| Crystal | Space group | Case | Theory | Remark | Result |
|---|---|---|---|---|---|
| SiOCH(CH2N(CH3)2)(CH3) adsorbed on Ni-terminated δ-Ni2Si(100) (axes b < a < c) | - | - | RPBE//rev-vdW-DF2 | the same calculation in rev-vdW-DF2 missed its lab check | formation energy, gas references CH4, NH3, H2O, SiH4 and H2 4.37 eV |
| CN adsorbed on Pt(111) | - | - | RPBE//rev-vdW-DF2 | the same calculation in rev-vdW-DF2 missed its lab check | ΔE_form with CH4, NH3 and H2 gases as the energy reference 3.27 eV |
| reaction Ni(acac)* → Ni* + acac* on Al/Ni-terminated NiAl(110) | - | acac: acetylacetonate | rev-vdW-DF2 | this method puts whole depositions too far uphill | reaction energy for separately adsorbed reactants and products 0.27 eV |
| amorphous Si3N4 with surface densities of 4.3 NH2 and 4.3 NH per nm² | - | reaction PH3 → PH2* + H* (with the H going to the surface's N, opening one of the surface's Si-N bonds), 1.16 nm² cell, gas at 10 Pa | transition-state theory on HSE06-D3(BJ)//r2SCAN+rVV10 | r2SCAN+rVV10 missed its lab check on sticking probabilities; an unconfirmed saddle; its edge-sharing tetrahedra may be unusually reactive; one patch of a glass that a learned potential made; the saddle may be that of another motion; the slab has a lower form; with estimated vibrations | Arrhenius activation energy of the surface reaction starting from the adsorbed state at 250 °C 0.98 eV; log10 k_fwd (k_fwd in s⁻¹, adsorbed reactant) at 250 °C 1.5; log10 of the back-reaction rate constant in s⁻¹ at 250 °C 6.0; lg(rf / s⁻¹) per site, reverse reaction excluded, T = 250 °C -5.7 |
| methylated a-SiO2 representing SiOCH, with surface densities of 2.8 nm⁻² for Si-CH3 and 1.4 nm⁻² for OH | - | reaction O-H* + SiH2(NEt2)2 → O-SiH2(NEt2)* + HNEt2 (SiH2(NEt2)2 = bis(diethylamino)silane) at a full inhibitor layer of (dimethylamino)trimethylsilane (bound by SiMe3(NMe2) + H* → SiC3H9* + C2H7N; 0.7 per nm²), 1.45 nm² cell | rev-vdW-DF2//r2SCAN+rVV10 | not checked against measurements; a higher saddle may lie on the way; an unconfirmed saddle; one patch of a glass that a learned potential made; the slab may have a lower form | ETS relative to the separated reactants 0.30 eV; Ea from the adsorbed state 1.02 eV; TS energy on the inhibited surface relative to that on the uninhibited surface, each at its best site 0.85 eV |
| amorphous indium zinc oxide (In:Zn = 1:5 in atomic ratio) with interstitial fluorine | - | at a site where it rests at charge -1 as a fluoride ion, with F bonded to Zn at 1.99 Å, Zn at 2.15 Å, Zn at 2.15 Å, Fermi level at the conduction band minimum, against ½F2 | DD-PBE0 | a learned potential made the glass; not checked against measurements; one site in one model | E_f (q = -1) -3.07 eV |
| COH adsorbate on Rh(111) | - | - | rev-vdW-DF2 | - | q_ads (Bader) -0.18 e; Δφ on adsorption at 1.01 nm² per adsorbate -0.33 eV; highest harmonic vibrational frequency of the adsorbate 3544 cm-1 |
| Ga2O3 (amorphous) | - | O atom (neighbours Ga at 1.84 Å (which has 3 O), Ga at 1.91 Å (5 O), Ga at 1.92 Å (4 O); 2.51 Å from the defect) at an O vacancy (charge +1; the missing O was bonded to 3 Ga; nearest metals Ga at 1.7 Å, Ga at 1.9 Å, Ga at 2.1 Å, Ga at 3.0 Å and Ga at 3.5 Å) | DFT-r2SCAN | not checked against measurements; a learned potential made the glass; this form is never the stable one in HSE06 | ¹⁷O a_iso -60.8 MHz; ¹⁷O HFC tensor principal value of least magnitude -51.2 MHz; intermediate-magnitude ¹⁷O A-tensor principal component -51.6 MHz; largest-magnitude ¹⁷O A-tensor principal component -79.6 MHz |
| rearranged form of amorphous Al2O3 with F, after adsorbing 0.9 HF per nm² | - | removal of one surface atom as AlF3(g), 1.11 nm² cell | HSE06//r2SCAN+rVV10 | not checked against measurements; a rebuilt layer, which a real surface needn't reach; an upper bound; one patch of a glass that a learned potential made | E_removal (easiest site found, any ligands from the surface) 3.64 eV |
| low-density amorphous InGaZnO4 (4.75 g/cm³) | - | metal with a share of the trapped electrons at an O vacancy holding one H (charge -1; with two electrons trapped on metals) | LAK on r2SCAN geometries | such values missed their lab check; a learned potential made the glass; some sites may ionize in a larger cell; some sites aren't minima in HSE06; most sites are probably less stable than at charge +1 | magnitude of the ⁷¹Ga quadrupole coupling constant C_Q, averaged over 5 sites where the metal is Ga 24.5 MHz; ⁷¹Ga nuclear quadrupole coupling constant C_Q (smallest absolute value, 5 sites with Ga in that position) 10.0 MHz; absolute ⁷¹Ga C_Q (highest of 5 sites where that metal is Ga) 52.7 MHz; SD (1σ) of absolute ⁷¹Ga C_Q values (5 Ga sites) 17.6 MHz |
| wolfram (W) | No. 229 | B interstitial, most stable site, B next to 6 W | DFT-r2SCAN | rough, from a coarse k-mesh | V_rel 9.5 Å³ |
| free-standing (110) slab of tetragonal (P42/nmc) HfO2 with 4 cation layers | - | indexed on a 3.6 × 3.6 × 5.2 Å cell, bare, held to its symmetry | HSE06 on r2SCAN+rVV10 geometries | not checked against measurements; keeps its phase only while its symmetry is held | E_surf (mean of both faces) 2.10 J m⁻²; relative energy with the bulk monoclinic (P21/c) phase set to zero 1005.2 meV per cation; absolute vacuum-level difference between the two surfaces 0.00 eV |
| polar orthorhombic (Pca21) ZrO2 with Y on 3.12% of the cation sites and Ta on 3.12% of the cation sites | - | stress-free, one quasi-random Zr30YTaO64 cell, single domain, axis 1 the long one and 3 along the polarization as counted from fluorite | DFT-r2SCAN | not checked against measurements | C11 344 GPa; C22 384 GPa; C33 375 GPa; C23 125 GPa; C13 100 GPa; C12 132 GPa |
| CF2⁻ formation from gaseous CH3CF2 by electron-induced dipolar dissociation with loss of CH3⁺ | - | parent molecule: 1,1-difluoroethyl radical | PBE0-D3(BJ)//ωB97X-D3(BJ) | not checked against measurements | thermodynamic energy threshold E_thr at 0 K 12.48 eV |
| water-induced Si–O bond scission in aqueous Si(OH)3-OSi(OH)3 (a molecular model of SiO2) | - | 2 further explicit waters, in pure water, associative path | PBE0-D3(BJ)/SMD//B3LYP-D4 | this method missed its lab check; the change with temperature is unreliable | per-bond log10 TST rate (rate in s⁻¹) in water alone at T = 80 °C -1.3; per-bond log10 TST rate (rate in s⁻¹) in water alone at T = 160 °C -0.7 |
| gas-phase dissociative ionization e⁻ + FeCpEt(CO) → FeEt(CO) + Cp⁺ + 2 e⁻ | - | - | B2GP-PLYP-D3(BJ)//ωB97X-D3(BJ) | not checked against measurements; a ground state's spin is unsure; spin-contaminated | thermodynamic energy threshold E_thr at 0 K 11.79 eV |
| electron-impact ion-pair formation from gas-phase GaBr2I giving GaBrI⁺ and Br⁻ | - | - | CCSD(T)//ωB97X-D3(BJ) | not checked against measurements | thermodynamic energy threshold E_thr at 0 K 7.76 eV |
| ligand redistribution SiCl(CH3)3(g) + SiH2Cl2(g) → SiCl2(CH3)2(g) + SiH2ClCH3(g) | - | - | PBE0-D3(BJ)//ωB97X-D3(BJ) | not checked against measurements | 298 K reaction enthalpy -12.9 kJ mol⁻¹ |
| Ni2SnP | Pnma | r2SCAN structure, axes b < c < a | r2SCAN+SOC + Boltzmann transport with a constant mean free path | the same calculation in r2SCAN missed its lab check; so anisotropic that a polycrystal's value can lie far from the mean | Hall carrier density at 295 K from the absolute value of the average Hall coefficient 4.22 ×10²² cm⁻³; Hall mobility per nanometre of carrier mean free path (T = 295 K) 0.946 cm² V⁻¹ s⁻¹ |
| phosphosilicate glass with one P to eight Si (modelled as Si32P4O74) | - | reaction P-O + H2O → P-OH + H-O of one molecule with one P-O bond, at one 1.58 Å bond picked for a low transition state and for a low product, with the attacked P bonded to 4 O, and the leaving O to 1 P and 1 Si at an angle of 147° to the bond | r2SCAN on r2SCAN+rVV10 geometries | the same calculation in r2SCAN+rVV10 missed its lab check on reaction energies; the glass is a bond-switching model; other bonds change too | ΔE_rxn (vs. free molecule + empty glass, negative = favourable) -0.62 eV |
| pristine Ru(0001) | - | surface Ru atom (bonded to H and 9 Ru; level with the adsorbate-free surface's top heavy atom; one of 2 alike) beside the adsorbed product of the step Et* → CH2=CH2* + H* (earlier: Et is adsorbed alone), coverage 0.99 per nm² | r2SCAN on r2SCAN+rVV10 geometries | the product may have lower forms | ground-state partial charge on Ru from Bader analysis 0.01 e; final-state Bader charge of Ru, including the core-hole charge -0.27 e |
| GaAs | F-43m | C on As's site at the extrinsic stacking fault on (111), charge -1, relative to its site in the bulk on the polar fault's lower-energy side | PBEsol on rescaled r2SCAN geometries (VASP) | not checked against measurements; uncertain by about 0.005 eV from the potential step across the fault | site energy at 1.2 Å from the fault center toward the cation face (cubic stacking) 0.023 eV; E_site (hexagonal stacking, 2.0 Å from the fault midplane toward the anion face) 0.038 eV; relative defect energy ΔE at a cubic (k) site 5.3 Å from the fault mid-plane towards the anion-polar face 0.019 eV |
| zinc blende indium monophosphide | No. 216 | P antisite on the In site, in its lowest form at each charge | DD-r2SCAN | - | isotropic elastic dipole in charge state +2 with the Fermi level at the VBM (positive for lattice expansion) -5.6 eV |
| OH-terminated amorphous Ta2O5 (4.7 OH nm⁻²) | - | H2 adsorbed on a full inhibitor layer of butylphosphonic acid (bound by BuPO3H2 + OH* → PC4H10O3* + H2O; 4.7 per nm²), 1.27 nm² cell | optB88-vdW//r2SCAN+rVV10 | r2SCAN+rVV10 missed its lab check on layers' densities and losses; one patch of a glass that a learned potential made; the reference surface relaxed to a lower form; the slab has a lower form | adsorption energy for molecular (undissociated) adsorption, negative if favorable -0.20 eV |
| a-In-Ga-O (cation ratio In:Ga = 3:1) | - | O atom (bonded to 4 In at 2.17 to 2.25 Å), defect-free, quenched sample 4 | r2SCAN with semicore states | such values missed their lab check; a learned potential made the glass | ¹⁷O quadrupolar coupling constant C_Q 2.17 MHz |
| pyrite-type silicon diphosphide | No. 205 | r2SCAN structure | DFT-HSE06 | - | ρ₀λ product (constant mean free path approximation) 61.6 ×10⁻¹⁶ Ω m² |
| amorphous multicomponent oxide with In, Ga and Zn cations in a mole ratio of 5:1:6 | - | Zn atom (neighbours O at 1.95, 1.96 and 2.06 Å; H at 1.69 Å; nearest metal Zn at 2.74 Å; 1.69 Å from the defect) at an O vacancy holding one H (charge +1; as H on metal; the missing O was bonded to 2 In and 2 Zn; nearest metals Zn at 2.2 Å, In at 2.2 Å, Zn at 2.6 Å, Zn at 2.6 Å and In at 2.7 Å) | LAK on r2SCAN geometries | such values missed their lab check; a learned potential made the glass; the sign means little, as η is near 1 | nuclear quadrupole coupling constant C_Q of ⁶⁷Zn 12.8 MHz; asymmetry ηQ of the quadrupole coupling tensor 0.85 |
| reaction IrCp(CO)2* → IrCp(CO)* + CO* on Si-terminated IrSi(011) (axes b < a < c) | - | - | optB88-vdW//rev-vdW-DF2 | the same calculation in rev-vdW-DF2 missed its lab check | Ea from the adsorbed reactant 0.00 eV; saddle-point energy with respect to the gaseous reactant -2.04 eV |
| 3C-carborundum | - | Er substitutional on Si, charge -1, no free-carrier scattering | PBEsol (partly with r2SCAN force constants) + T-matrix and Boltzmann transport | the same calculation in r2SCAN missed its lab check on dopants that give free carriers; the defect's scattering is probably a little low; rough, as it's largely extrapolated to long waves; from a small supercell, whose images affect the defect strongly | κ_lat(300 K) at a defect concentration of 1×10²¹ cm⁻³ 42.8 W/m-K |
| Si(100)-(2×1) with the dangling bond of every dimer atom saturated by one H | - | C atom (in C4H10AlO; bonded to 3 H and Al) of the adsorbed product of the step Si-H* + AlMe2(OiPr) → Si-AlMe(OiPr)* + CH4, coverage 0.85 per nm² | r2SCAN ΔSCF on r2SCAN+rVV10 geometries | its lab check passed, but had no case like this; the product may have lower forms | BE(C 1s) relative to E_vac of the surface prior to adsorption (single-line experimental calibration) 288.37 eV |
| Si at the coincidence interface of Rh(111) with two sheets of graphene | - | one solute atom per 0.81 nm², matched at 13:16 surface cells, rotated by 13.9°, graphene strained by -1.6% and -1.6% | RPBE+D4 | the same calculation in r2SCAN missed its lab check; an idealized interface, with no sites tried inside the graphene | change in ideal cleavage energy per impurity atom with the impurity staying on graphene (Rice–Wang, negative if weakening) 6.24 eV |
| otherwise H-covered GaN(0001) | - | reaction NH3(g) + CH3* → NH2* + CH4(g) (exchange with a surface group; the molecule's H atom bonds to the surface group's C atom, and the rest of the molecule stays on the surface) at a surface In atom next to Ga, H on three top atoms in four, a neighbouring Ga bears H, 1.05 nm² cell | r2SCAN+rVV10 | not checked against measurements | activation barrier from the adsorbed state 1.46 eV; ETS relative to separated reactants -0.46 eV; reverse activation barrier measured from the adsorbed final state 0.80 eV |